DFT results

Calculations on As at the B position in zinc-blende BP (neutral, 1e20 defects/cm³, 300 K, relaxation-time approximation) with r²SCAN + T-matrix and Boltzmann transport (remark: this method missed its lab check; rough, as its electronic state depends on the k-points) yield a phonon frequency at 50% cumulative lattice thermal conductivity of 4.9 THz and a phonon MFP Λ at κ_cum/κ_L = 50% of 120 nm.